Calculated properties

Crystal  Theory  Energy from the start [eV]
Si: the Si(001) surface with 2 Ge and 3 H added, structure 4d82d3  r2SCAN  -0.77
SiC: 4H-SiC with 3 O added and 1 C removed, in charge state +2, structure 8d5e4d  Ours   (PBEsol)  -2.50
SiO2: α-quartz with 1 N and 3 O added, in charge state −1, structure 3141f9  Ours   (PBEsol)  -7.90
Al2O3: α-Al2O3 with 1 Hf and 1 Mg added, and 3 Al removed, in charge state −1, structure e86e13  Ours   (PBEsol)  0.20
Cu: the Cu(100) surface with 1 Cu and 2 Si added, structure 747941  Ours   (PBEsol)  0.21
GaN: GaN with 2 C added and 1 N removed, structure 46fb1d  Ours   (PBEsol)  -0.46
HfO2: monoclinic HfO2 with 2 F and 1 N added, and 2 O removed, in charge state −1, structure a1d18b  Ours   (PBEsol)  -1.05
MoS2: monolayer MoS2 with 1 Cl and 1 H added, and 1 S removed, structure a11fdb  r2SCAN  -1.28
ZrO2: monoclinic ZrO2 with 1 C, 1 N and 1 H added, and 1 O removed, structure 440080  r2SCAN  -0.60
In2O3: In2O3 with 2 F and 1 H added, in charge state −1, structure b22f53  r2SCAN  -0.51